Computed values

We ran r²SCAN+rVV10 on InGdBa3S6 in R-3c, rhombohedral (at 600 K) and found that its median phonon MFP for thermal transport is 17 nm, its median group speed of heat-conducting phonon modes is 2.3 km/s and its τ_median of heat-conducting phonons is 6.2 ps.